Relaxed structures from a DFT study of these cases, among others:
- the reaction HCl(g) → HCl(surface, split or whole) on initially bare bixbyite Y2O3(111), after adsorbing 0.5 HCl per nm²
- the reaction HCl(g) → HCl(surface, split or whole) on initially bare bixbyite Y2O3(111), after adsorbing 1.5 HCl per nm²
- the removal of one surface atom as H2O(g) on initially bare bixbyite Y2O3(111), after adsorbing 1.5 HCl per nm²
- the reaction HCl(g) → HCl(surface, split or whole) on initially bare bixbyite Y2O3(111), after adsorbing 3.1 HCl per nm²
- the removal of one surface atom as YCl3(g) on initially bare bixbyite Y2O3(111), after adsorbing 3.1 HCl per nm²
- the removal of one surface atom as H2O(g) on initially bare bixbyite Y2O3(111), after adsorbing 3.1 HCl per nm²
- the reaction HCl(g) → HCl(surface, split or whole) on initially bare bixbyite Y2O3(111), after adsorbing 4.6 HCl per nm²
- the removal of one surface atom as YCl3(g) on initially bare bixbyite Y2O3(111), after adsorbing 4.6 HCl per nm²

They can include metastable forms and reference structures, such as a clean host or a free molecule. Learned potentials proposed many of the starting structures, and made any amorphous part.

The surface at one coverage (Cl18H18O72Y48), relaxed in r2SCAN+rVV10 with the first 40 atoms held:
156
Lattice="14.9658 0 0 -7.4829 12.9608 0 0 0 28" pbc="T T F"
O -0.028 6.558 2
O -1.793 9.699 2
O 1.81 9.658 2.001
O 3.585 6.307 2.317
O -3.818 6.697 2.315
O 0.222 12.912 2.317
O 9.199 3.11 2.449
O 10.955 0.029 2.457
O 5.573 3.434 2.451
O 2.027 3.454 2.459
O 7.665 6.412 2.45
O 9.457 9.473 2.458
Y -0.003 8.639 2.75
Y 7.278 2.026 2.811
Y 9.565 5.29 2.811
Y 5.596 5.64 2.811
Y -1.866 5.791 2.893
Y 3.394 8.45 2.894
Y -1.538 11.675 2.894
Y 11.103 2.109 3.04
Y 3.754 2.286 3.041
Y 1.62 5.534 3.039
Y 7.582 8.562 3.041
Y -3.504 8.785 3.039
Y 1.873 11.597 3.039
Y 0.318 2.337 3.259
Y -5.621 11.512 3.259
Y 5.294 12.068 3.259
O 1.976 0.774 3.368
O 13.301 1.325 3.368
O 7.161 10.857 3.368
O 5.379 0.816 3.641
O 11.563 4.25 3.64
O 5.496 7.889 3.642
O -0.355 4.382 3.806
O 3.86 10.463 3.805
O -3.515 11.071 3.805
O -1.696 7.598 4.076
O 1.743 7.694 4.076
O -0.058 10.624 4.076
O 7.56 2.257 4.979
O 5.681 5.26 4.992
O 9.223 5.36 4.968
O 11.01 1.883 5.168
O 3.575 2.461 5.205
O 7.8 8.61 5.232
O 0.378 2.267 5.386
O 1.983 5.123 5.376
O -4.019 8.664 5.37
O -5.697 11.532 5.423
O 1.998 12.127 5.373
O 5.344 12.159 5.374
Y 13.302 1.337 5.707
Y 5.484 1.371 5.779
Y 11.075 4.183 5.785
Y 1.964 0.794 5.895
Y 7.191 10.827 5.885
Y 0.012 4.375 6.026
Y 5.843 7.48 5.956
Y -3.669 10.757 6.011
Y 9.115 1.18 6.093
Y 7.465 4.314 6.117
Y 3.954 4.468 6.15
Y 9.362 7.291 6.137
Y 3.686 10.825 6.064
Y 1.864 7.291 6.215
Y -2.104 7.684 6.215
Y 0.237 10.862 6.176
O 7.105 0.015 6.613
O 5.432 9.595 6.646
O 14.907 0.029 6.749
O 12.99 3.415 6.709
O -0.187 6.531 6.734
O 1.891 9.539 6.721
O -1.676 9.828 6.733
O -3.502 12.938 6.7
O 11.306 6.185 6.767
O 3.9 6.631 6.784
O 9.334 3.266 6.901
O 5.715 3.221 7.007
O 7.474 6.317 6.965
H 6.768 0.171 7.529
H 9.778 3.6 7.729
Cl 12.262 0.765 8.039
O 1.922 1.104 8.22
O 7.636 10.576 8.194
O -3.872 10.638 8.336
O 0.023 4.229 8.376
O 9.394 7.714 8.383
O 3.75 4.325 8.47
O 1.882 7.467 8.505
O -2.032 7.63 8.492
O 0.099 10.938 8.547
O 3.671 10.9 8.55
O 5.687 7.573 8.612
O 5.815 0.926 8.749
O 10.846 4.194 8.746
Cl 9.046 0.804 8.855
H 1.998 1.826 8.862
Y 5.629 9.726 8.879
Y 7.529 12.749 8.853
Y -3.72 12.832 8.935
Y 12.839 3.322 8.959
O 7.66 4.206 8.96
Y 11.159 6.421 9.028
Y -0.105 6.555 9.033
Y 1.876 9.615 9.041
Y -1.852 9.718 9.036
H 0.182 11.795 8.982
H 0.629 3.964 9.083
H 3.107 3.994 9.119
Y 3.786 6.544 9.066
Y 5.743 3.179 9.198
Y 7.532 6.461 9.153
Y -5.602 9.719 9.308
H 6.233 0.586 9.558
O -1.928 5.333 10.101
O -0.056 8.648 10.088
O -5.651 11.935 10.098
Y 3.686 12.545 10.132
Y 9.368 3.501 10.221
O 5.806 11.749 10.16
Cl -0.386 1.889 10.515
O 11.313 2.043 10.451
O 9.403 5.762 10.533
Cl 3.598 2.057 10.602
Cl 1.737 5.368 10.705
Cl 3.792 8.715 10.835
Cl -2.105 11.71 10.842
Cl 5.549 5.388 10.883
Cl -3.71 8.551 10.924
Cl 7.459 8.728 10.926
O 2.018 11.156 10.917
H -5.729 12.118 11.044
H -1.857 5.305 11.062
H 0.099 8.652 11.056
H 6.224 11.711 11.069
H 1.192 11.61 11.155
Cl 7.304 2.077 11.391
H 11.573 2.104 11.38
H 9.434 6.138 11.42
O 7.047 11.698 12.5
Cl 3.817 12.911 12.772
Cl 10.01 3.612 12.885
H 6.606 10.97 12.979
H 6.793 12.487 12.994
Cl 0.905 8.535 13.053
Y 2.563 10.435 13.145
Cl 0.412 12.146 13.417
Cl 4.914 9.686 13.858
Y 8.467 1.703 13.951
Cl 6.546 2.805 14.941
O 2.602 11.029 15.376
H 2.398 11.954 15.653
H 3.454 10.806 15.773
Cl 9.86 1.08 15.95

The surface at one coverage (Cl18H18O72Y48), relaxed in r2SCAN+rVV10 with the first 40 atoms held:
156
Lattice="14.9658 0 0 -7.4829 12.9608 0 0 0 28" pbc="T T F"
O -0.028 6.558 2
O -1.793 9.699 2
O 1.81 9.658 2.001
O 3.585 6.307 2.317
O -3.818 6.697 2.315
O 0.222 12.912 2.317
O 9.199 3.11 2.449
O 10.955 0.029 2.457
O 5.573 3.434 2.451
O 2.027 3.454 2.459
O 7.665 6.412 2.45
O 9.457 9.473 2.458
Y -0.003 8.639 2.75
Y 7.278 2.026 2.811
Y 9.565 5.29 2.811
Y 5.596 5.64 2.811
Y -1.866 5.791 2.893
Y 3.394 8.45 2.894
Y -1.538 11.675 2.894
Y 11.103 2.109 3.04
Y 3.754 2.286 3.041
Y 1.62 5.534 3.039
Y 7.582 8.562 3.041
Y -3.504 8.785 3.039
Y 1.873 11.597 3.039
Y 0.318 2.337 3.259
Y -5.621 11.512 3.259
Y 5.294 12.068 3.259
O 1.976 0.774 3.368
O 13.301 1.325 3.368
O 7.161 10.857 3.368
O 5.379 0.816 3.641
O 11.563 4.25 3.64
O 5.496 7.889 3.642
O -0.355 4.382 3.806
O 3.86 10.463 3.805
O -3.515 11.071 3.805
O -1.696 7.598 4.076
O 1.743 7.694 4.076
O -0.058 10.624 4.076
O 7.591 2.248 4.987
O 5.722 5.297 4.993
O 9.239 5.378 4.983
O 10.981 1.896 5.156
O 3.562 2.447 5.199
O 7.83 8.602 5.193
O 1.992 5.107 5.326
O 0.323 2.128 5.409
O -4.029 8.64 5.377
O -5.808 11.656 5.443
O 2.011 12.107 5.401
O 5.513 12.149 5.428
Y 7.177 10.655 5.683
Y 5.542 1.341 5.754
Y 10.999 4.141 5.808
Y 2.098 0.9 5.931
Y 13.182 1.369 5.854
Y 0.042 4.333 5.992
Y 5.828 7.445 5.965
Y -3.722 10.754 6.008
Y 3.69 10.826 6.024
Y 3.98 4.485 6.105
Y 9.118 1.185 6.221
Y 7.5 4.297 6.211
Y 1.833 7.282 6.182
Y 9.379 7.258 6.152
Y -2.103 7.632 6.224
Y 0.205 10.855 6.228
O -1.99 3.502 6.596
O -3.455 12.889 6.624
O -0.372 12.946 6.618
O -0.194 6.467 6.676
O 3.862 6.675 6.707
O 1.879 9.524 6.719
O 5.509 9.606 6.686
O -1.735 9.787 6.741
O 5.681 3.18 6.887
O 11.272 6.151 6.908
O 7.502 6.4 6.942
O 9.371 3.272 7.049
H 6.699 0.195 7.52
Cl 11.398 0.763 7.926
O 14.197 1.211 7.901
O 2.05 1.244 8.177
Cl 8.092 10.785 8.216
O 0.261 4.166 8.343
O 3.692 4.336 8.338
O -3.799 10.71 8.357
O 3.664 10.713 8.361
O 1.815 7.427 8.498
O -1.873 7.526 8.534
O 5.637 7.543 8.508
O 9.425 7.567 8.463
O 7.442 4.309 8.627
O 5.893 0.829 8.732
O 8.704 0.993 8.679
Y -1.615 3.022 8.712
O 0.04 10.893 8.726
Y 3.806 0.072 8.908
H 9.561 0.598 8.909
H -4.482 10.354 8.94
H 3.598 11.476 8.95
Y 0.002 6.351 8.982
Y 3.775 6.485 8.991
Y 1.807 9.586 9.029
Y -1.844 9.663 9.047
Y 5.64 9.652 8.962
H 5.241 12.437 9.03
Y 5.599 3.135 9.062
O 11.272 4.037 9.097
Y -3.658 6.42 9.137
H 9.399 8.315 9.081
Y 9.156 3.177 9.248
Y 7.412 6.476 9.156
Y 2.08 3.178 9.27
Y 0.186 0.262 9.616
O 5.664 11.956 9.765
O 3.891 2.104 10.132
H 11.403 3.966 10.063
Y -0.154 12.791 10.055
O -5.287 12.458 10.493
O 13.464 1.689 10.551
Cl -3.754 8.572 10.722
Cl 3.758 8.657 10.717
Cl 7.438 8.744 10.744
Cl -1.655 5.153 10.793
Cl 5.475 5.351 10.812
Cl -0.004 8.537 10.805
Cl 2.338 11.789 10.838
O 1.166 1.951 10.922
Cl 1.9 5.378 10.857
Cl 9.346 5.467 10.896
H -5.204 11.57 10.889
Cl -2.342 11.572 10.937
H 4.015 1.942 11.095
Cl 7.232 2.404 11.13
H -1.272 2.24 11.311
Cl 10.514 2.033 11.45
H 0.731 2.531 11.576
Y 4.89 12.931 11.739
O 7.181 12.647 11.922
H 7.25 11.722 12.218
O -0.157 12.662 12.491
Y 1.773 0.432 12.71
H -1.007 12.949 12.865
H 8.005 0.203 12.957
Cl 4.213 1.281 13.053
Cl -5.37 10.85 13.071
Cl 4.86 10.989 13.307
O 12.693 1.496 13.485
H 12.094 2.25 13.527
H 13.6 1.84 13.705
Cl 0.47 2.609 13.725
O -6.306 12.897 14.945
H -6.381 11.948 15.114
H 0.541 0.42 15.48
